First-principles data

Cs₃Pu₃SbSe₈ in R3̄m was studied in r2SCAN+rVV10, where its formation energy equals -1.52 eV atom⁻¹.

Mg₃Zr₂NbN₆ in C2/m was studied in DFT (r2SCAN), where its formation energy equals -1.46 eV atom⁻¹.

Pr₂RuOsP₂O₂ in P4̄m2 was studied in DFT (r2SCAN), where its formation energy equals -2.08 eV atom⁻¹.

Within DFT (r2SCAN), Ti₃Mo₂Ga in P4/mmm is found to have a formation energy of -0.27 eV atom⁻¹.

Within DFT (r2SCAN), ZrFe2CP in Cmcm is found to have a formation energy of -0.58 eV atom⁻¹.

Mn₃Cr(PO₄)₄ in Pm was studied in r2SCAN+U, where its formation energy equals -2.35 eV atom⁻¹.

Within DFT (r2SCAN), Ag4Mo5O17 in P-1 is found to have a formation energy of -1.67 eV atom⁻¹.

Within r2SCAN+U+rVV10, Tl₃Cu₂MnBr₉ in P3̄m1 is found to have a formation energy of -0.77 eV atom⁻¹.

Y₆AlSe₃S₂ in C2/m was studied in DFT (r2SCAN), where its formation energy equals -1.82 eV atom⁻¹.

Within DFT (r2SCAN), CaRh₄Sb₁₂ in Im3̄ is found to have a formation energy of -0.48 eV atom⁻¹.

Within DFT (r2SCAN), HfAu₃ in I4/mmm is found to have a formation energy of -0.45 eV atom⁻¹.

Within DFT (r2SCAN), La₂Cu₁₅Zn₂ in R3̄m is found to have a formation energy of -0.10 eV atom⁻¹.

Within r2SCAN+rVV10, GaTe in C2/m is found to have a formation energy of -0.33 eV atom⁻¹.

Within r2SCAN+rVV10, C₁₂H₁₂CoO₆ in P2₁/c is found to have a formation energy of -0.46 eV atom⁻¹.

SrVMnP₂ in I4̄m2 was studied in DFT (r2SCAN), where its formation energy equals -1.00 eV atom⁻¹.

Within DFT (r2SCAN), Na₅GaPb₂ in P2₁/m is found to have a formation energy of -0.21 eV atom⁻¹.

Within DFT (r2SCAN), Ti₆PtSb₂ in P6̄2m is found to have a formation energy of -0.61 eV atom⁻¹.

Sr₂Zn₄Ga₃Sn in P4̄m2 was studied in DFT (r2SCAN), where its formation energy equals -0.39 eV atom⁻¹.

Within DFT (r2SCAN), PrCuSn2 in Cmcm is found to have a formation energy of -0.54 eV atom⁻¹.

Mg₂Pt₄ZnSi₃ in P4̄m2 was studied in DFT (r2SCAN), where its formation energy equals -0.68 eV atom⁻¹.

Within DFT (r2SCAN), ordered Cs₀.₅K₀.₅Au in Amm2 is found to have a formation energy of -0.33 eV atom⁻¹.

Within DFT (r2SCAN), Mn₂AlSi in I4/mmm is found to have a formation energy of -0.31 eV atom⁻¹.

Within DFT (r2SCAN), Ba₂Pd₆ZnAs in C2/m is found to have a formation energy of -0.62 eV atom⁻¹.

AlTi₄S₈ in R3̄m was studied in DFT (r2SCAN), where its formation energy equals -1.47 eV atom⁻¹.